- molybdenum interstitial in amorphous La2O3, defect charge +6, E_F at mid-gap, mean over cells (lowest-energy site in each): r²SCAN (remark: not checked against measurements; a learned potential made the glass; the glass settled further in some cells) solution energy relative to bulk Mo 0.30 eV, formation energy with μ_Mo set to the energy of an isolated Mo atom -5.31 eV
- reaction Ru(dmbd)(CO)3* → Ru(CO)3* + dmbd* on Ru(0001) precovered with 5.0 O per nm², 1.59 nm² cell, dmbd: 2,3-dimethylbutadiene: harmonic transition-state theory on rev-vdW-DF2 (remark: this method missed its lab check on clean surfaces' barriers; the layer rearranges into a higher form than its reference, and a lower one may exist; a lower path may have been missed; only an estimate, as no saddle converged; may be too fast, as any rise to the separated fragments isn't counted; further bonds break past the saddle) base-10 logarithm of the forward reaction rate constant in s⁻¹ at 200 °C -10.7, base-10 logarithm of the forward reaction rate constant in s⁻¹ at 300 °C -6.7, base-10 logarithm of the forward reaction rate constant in s⁻¹ at 400 °C -3.9, log10 of the unblocked reaction probability per gas-surface encounter at 300 °C (no blocking by the layer) -1.0
- reaction Ti(N(CH3)2)* → Ti(CH3NCH2)* + H* on Si-terminated C54-TiSi2(111): harmonic transition-state theory on r2SCAN+rVV10//rev-vdW-DF2 (remark: the same calculation in rev-vdW-DF2 missed its lab check on barriers; the barrier may be too low, as DFT didn't follow the whole path) base-10 logarithm of the forward reaction rate constant in s⁻¹ at 200 °C 2.3, base-10 logarithm of the forward reaction rate constant in s⁻¹ at 300 °C 4.1, base-10 logarithm of the forward reaction rate constant in s⁻¹ at 400 °C 5.3, log10 of the backward rate constant in site⁻¹ s⁻¹ at 300 °C and unit coverages 8.7
- an O vacancy with added F near the interface of amorphous Al2O3 on bixbyite In2O3(001), 0.1 Å into the amorphous Al2O3 from interface 1: HSE (remark: one site in one model; a nearby site is lower; a lower state of another sort isn't counted; a lower structure may be missing; not checked against measurements) F binding energy (relative to the isolated atom, positive means bound) with the electron chemical potential at the VBM of In2O3 (bixbyite) 2.67 eV, binding energy relative to an isolated F atom with the Fermi level at midgap of bixbyite In2O3 (positive = bound) 3.97 eV, BE w.r.t. free F atom (positive = bound, E_F at bixbyite In2O3 CB edge) 5.27 eV
- amorphous Al2O3 with 7.2 OH per 100 Å² of surface, reaction MoCl5 → MoCl4* + Cl* at a full inhibitor layer of methanesulfonic acid (bound by MeSO3H + OH* → CH3SO3* + H2O; 3.6 per nm²), 1.11 nm² surface unit cell: HSE06-D3(BJ)//r2SCAN+rVV10 (remark: not checked against measurements; a surface atom is drawn up, over an unknown barrier; one patch of a glass that a learned potential made; the slab has a lower form) reaction energy from the separated reactants to the adsorbed products -0.36 eV
- gas-phase dissociative electron attachment e⁻ + Li(allyl) → Li⁻ + allyl: PBE0-D3(BJ)//ωB97X-D3(BJ) (remark: not checked against measurements) thermodynamic threshold energy at 0 K 1.52 eV
- one He atom on free-standing graphene with a divacancy whose 4 rim atoms are replaced by N: rev-vdW-DF2 on r2SCAN+rVV10 geometries (remark: r2SCAN+rVV10 missed its lab check on the few such cases measured; partly strain, at r2SCAN+rVV10's lattice constant) transition-state energy E_TS for crossing the membrane, relative to the free gas 1.66 eV, E_a for membrane permeation (from the physisorbed state) 1.69 eV
- an O vacancy in amorphous In-Ga-Zn oxide (In:Ga:Zn = 3:1:2), Fermi level at the conduction band minimum, against ½O2: HSE (remark: a learned potential made the glass; not checked against measurements; some of its traps are shallow in r2SCAN, and may ionise in a larger cell) standard deviation of the defect formation energy across sites (q = 0) 0.38 eV